First-principles data

Hg1 P1 Sb1 (P3m1, trigonal) (at 300 K) was studied in r2SCAN+rVV10, where its frequency below which heat is carried (50%) equals 41 cm-1 and its frequency below which heat is carried (90%) equals 216 cm-1.
Cr1 K1 S2 (R3̄m, rhombohedral) (at 300 K) was studied in DFT (r2SCAN), where its frequency below which heat is carried (50%) equals 95 cm-1 and its frequency below which heat is carried (90%) equals 212 cm-1.